Q: What does LAK give for CdO<sub>3</sub>Sr<sub>2</sub> in P-3m1, no. 164?
A: The volume is 16.2 Å³ per atom.